DFT results

crystal & symmetry & case & theory & remark & result \\
\hline
Fr2AsOF5 & I4mm, tetragonal & - & PET-MAD-S 1.6 (machine-learned potential) & without LO-TO splitting & highest optical phonon frequency at Γ 862 cm-1 \\
ZnInSnN3 & Cc, monoclinic & - & DFT-r2SCAN & - & atomic volume 14.2 Å³/atom \\
Pb2SnS3 & Immm, orthorhombic & started as Imm2 & DFT-r2SCAN & - & shear modulus (VRH average) 32.47 GPa; E_VRH 82.04 GPa; ν (Hill average) 0.263; polycrystalline longitudinal sound velocity 3.883 km s⁻¹; transverse wave speed c_T in a polycrystalline solid 2.201 km s⁻¹ \\
Zr3IrCoNiAl3 & P-6, hexagonal & +3.6% biaxial strain in the (0001) plane & DFT-r2SCAN & - & calculated band gap 0.00 eV \\
Ba2PtCuSb2 & P-6m2 & +3% biaxial strain in the (0001) plane & DFT-r2SCAN & - & average DOS within approximately ±0.2 eV of the Fermi level 0.520 states/eV per atom; total energy per atom referenced to zero strain 23.28 meV/atom; half-trace of the in-plane stress tensor (compression negative) 3.966 GPa \\
Au6Si & P4/mmm, tetragonal & - & AM05 & - & lowest zone-centre optic mode frequency (negative when imaginary) 54.12 cm-1 \\
SrCo3O4 & Cmmm, orthorhombic & - & r2SCAN-L & - & magnetic moment 0.62 Bohr magnetons per atom \\
Zr4NiPt3Ge4 & Pm, monoclinic & - & PET-OMAD-S (machine-learned potential) & - & atomic volume 16.4 Å³/atom \\
Ca2Fe2Sn2C & C2/m, monoclinic & - & DFT-PBEsol & - & average DOS within approximately ±0.2 eV of the Fermi level 0.529 states/eV per atom \\
GaAl3P2Sb2 & Amm2, orthorhombic & - & DFT-r2SCAN & doubtful & electron band mass 0.18 mₑ \\
tribromofluoromethane & Pnma, orthorhombic & at 4.5 GPa & rVV10 & - & directionally averaged hole effective mass (harmonic mean) 1.658 mₑ \\
Cu4SnGeTe6 & Cm, monoclinic & +1% uniaxial strain along [010] & DFT (LDA) & - & average DOS within approximately ±0.4 eV of the Fermi level 0.237 states/eV per atom \\
V2Sn3S2Se8 & P3m1 & - & TASK & - & calculated band gap 0.00 eV \\
Nb4Ta3Mo2 & P-3m1 & - & DFT-r2SCAN & - & atomic volume 17.4 Å³/atom \\
FeMoO4Cl & P4/nmm & - & PBEsol+DMFT & - & largest long-lived d-shell local moment in the paramagnetic state 4.660 μB; maximum instantaneous local moment of a d shell 4.694 μB \\
YIn3B4O12 & R32, rhombohedral & at 16 GPa & evGW@r2SCAN & - & calculated direct band gap 7.350 eV \\